DFT results

hydroxylated monoclinic ZrO2(-111), with 4.5 bridging OH per nm², reaction O-H* + Hf(NMe2)4 → O-Hf(NMe2)3* + HNMe2 (Hf(NMe2)4 = tetrakis(dimethylamido)hafnium) at a full inhibitor layer of trimethoxy(propyl)silane (bound by Si(nPr)(OMe)3 + H* → SiC5H13O2* + CH4O; 2.3 per nm²), less one molecule per cell,, 1.33 nm² cell, gas at 10 Pa
functional: transition-state theory on r2SCAN+rVV10
remark: not checked against measurements; with estimated vibrations
Arrhenius activation energy of the reaction from the adsorbed state at 250 °C: 0.25 eV
log10 of the forward prefactor in s⁻¹ at 250 °C, with the adsorbed state as the initial state: 13.1
log k (base 10, k in s⁻¹) for the surface reaction from the adsorbed state at 250 °C: 10.7
lg(k_rev/s⁻¹), T = 250 °C: 6.3
log10 of the reactive sticking probability at 250 °C: 0.0

β-phase Si3N4(0001) with 6.0 nm⁻² NH2 and 6.0 nm⁻² NH, with 4.0 nm⁻² NH2 exchanged for Br, 1.50 nm² cell
functional: HSE06//r2SCAN+rVV10
vacuum potential energy step change from the unmodified surface, relative to the deep-slab potential: 1.68 eV

a-MoO3 (4.1 OH/nm², model of Mo native oxide) vs. a-SiO2 (4.1 OH/nm²), initial uptake of tricarbonyl(trimethylenemethane)ruthenium after the inhibitor 3-hexyne (100 Pa; a full layer wherever it stays), precursor at 10 Pa
functional: transition-state theory on rev-vdW-DF2//r2SCAN+rVV10 (no better than guessing on published processes)
remark: this method missed its lab check on sticking probabilities; first steps on ideal surfaces, not a film's selectivity; one patch of a glass that a learned potential made; the reference surface relaxed to a lower form; the slab has a lower form; this approach missed its lab check on selectivity; uptake on oxidised Mo is rough
log10 of the uptake rate on oxidised Mo over that on SiO2 at 150 °C: 1.9

gas-phase dissociative ionization e⁻ + Hacac → CH3C(O)CHC(CH2)OH + H⁺ + 2 e⁻, parent molecule: acetylacetone (enol)
functional: B2GP-PLYP-D3(BJ)//ωB97X-D3(BJ)
remark: this method's mean absolute error is over its lab check's limit
thermodynamic threshold energy at 0 K: 17.44 eV

interstitially incorporated Na in amorphous Al2O3, charge +1, mean over cells
functional: RPA on r2SCAN's orbitals
remark: not checked against measurements; a learned potential made the glass; a lower path may be missing; from 1 of 4 cells
barrier change versus r2SCAN for 10 Å migration from the most stable site: 0.11 eV

O diffusion along the coincidence interface of Mo(110) with Ti-terminated TiN(111), matched at 14:13 surface cells, rotated by 0.8°, TiN strained by 0.2% and -2.7%
functional: DFT-PBEsol
remark: the same calculation in r2SCAN missed its lab check; an idealized interface
energy of O in the substitutional position above its ground-state configuration there: 2.12 eV
energy of interstitial O above the most favourable O configuration there: 0.00 eV

amorphous Al2O3 surface at a coverage of 7.2 OH per nm², surface O atom (bonded to Al, and to Si of the adsorbate; accepting an H bond from O; 0.4 Å below the adsorbate-free surface's top heavy atom) beside reacted SiMeCl3 (split into CH3Cl2Si (on O) and Cl (with no bond to the surface)), coverage 0.90 per nm²
functional: r2SCAN ΔSCF on r2SCAN+rVV10 geometries
remark: its lab check passed, but had no case like this; one small patch, and a learned potential made the glass; the surface is metastable, as it has a lower form; other products may be lower
EB(O 1s) (adsorbate-free surface E_vac = 0, calibrated to one experimental line): 536.69 eV
O 1s CLS relative to the substrate component: 0.65 eV
O 1s CLS in the initial-state approximation, relative to the substrate peak: 0.44 eV
final-state term of ΔEB(O 1s) relative to the substrate peak: 0.21 eV

gaseous SiMe3Cl, name: chlorotrimethylsilane
functional: B2GP-PLYP-D3(BJ)//ωB97X-D3(BJ)
remark: not checked against measurements
VIE: 10.52 eV
adiabatic IE: 9.74 eV

oxidation of the Ge–Si bond in the SiGe cluster model Ge(SiH3)(OH)2-SiH3 by H2O2 in aqueous solution, 1 further explicit water, etchant at 1 mol/L, multistep oxidation
functional: r2SCAN-D4/SMD//B3LYP-D4
remark: this method missed its lab check; the change with temperature is unreliable; ωB97M-V's barriers for Ge and SiGe are far above those from measured etch rates
log10 k (Eyring, per bond, k in s⁻¹, 80 °C, 1 M etchant): -2.0

reaction Al(Me-amd)(CH3)2* → Al(CH3)2* + Me-amd* on Ru(0001), Me-amd: N,N'-dimethylacetamidinate
functional: harmonic transition-state theory on r2SCAN+rVV10//rev-vdW-DF2
remark: the same calculation in rev-vdW-DF2 missed its lab check on barriers
log10(k_rev/s⁻¹) at 300 °C, per site at unit coverages: 9.3
log10 of the reaction probability per gas-surface collision at 300 °C: 0.0

H2O adsorbed on AlN(0001), with OH on three in four of the top Al atoms and H2O on the rest, coverage 1.00 per nm², intact
functional: rev-vdW-DF2//r2SCAN+rVV10
remark: not checked against measurements; the slab has an unscreened polarization field; the surface is metastable, as it has a lower form
adsorption energy (negative if bound): -0.75 eV

indium(III) phosphide, point defect As_i
functional: G₀W₀@r2SCAN + r2SCAN+rVV10 relaxation energies
remark: a lower state may be missing; a charge may not be stable; an unsure finite-size correction; the guest may have taken a host atom's site; not converged with the cell's size; not checked against measurements
transition level ε(+3/+2) measured from the VBM: 0.24 eV

wz-CoO(0001) with 5.7 bridging OH nm⁻², as a model of the native oxide on cobalt, reaction [C6H5N]H* + MoCl5 → [C6H5N]MoCl4* + HCl at a full inhibitor layer of aniline (bound by aniline + OH* → C6H6N* + H2O; 3.6 per nm²), 1.40 nm² cell
functional: r2SCAN+rVV10
remark: not checked against measurements; the separated products may be too high
overall energy change of reaction from isolated reactants to isolated products: -0.10 eV

hafnium zirconate (Pc, no. 7), H_i-H_i pair, polar orthorhombic phase, Hf and Zr in alternate (001) planes, charge -2
functional: DFT-r2SCAN
Bader partial charge q on one oxygen atom lying 2.8 Å from the defect center: -1.31 e
Bader partial charge q on one hafnium atom lying 2.8 Å from the defect center: 2.62 e
Bader partial charge q on one oxygen atom lying 2.9 Å from the defect center: -1.33 e
Bader partial charge q on one oxygen atom lying 3.1 Å from the defect center: -1.36 e
Bader partial charge q on one oxygen atom lying 3.2 Å from the defect center: -1.32 e
O Bader charge (mean of 2 atoms, 3.5 Å from defect centre): -1.34 e

the gas-phase dissociative ionization e⁻ + InMe2(CH2SiMe3) → InMe2⁺ + CH2SiMe3 + 2 e⁻
functional: B2GP-PLYP-D3(BJ)//ωB97X-D3(BJ)
remark: not checked against measurements
thermodynamic threshold energy at 0 K: 8.57 eV

bare (100)-oriented germanium surface with asymmetric dimers in a primitive (2×2) pattern, O atom (in O2; bonded to O, and to Ge of the surface; one of 2 alike) of reacted O3 (split into O (on Ge) and O2 (on Ge)), coverage 0.78 per nm²
functional: r2SCAN+rVV10
remark: other products may be lower
bond length d(O-O): 1.47 Å
length of the O-Ge bond to the substrate: 1.83 Å
height z (z = 0 at the top heavy atom of the adsorbate-free surface): -0.1 Å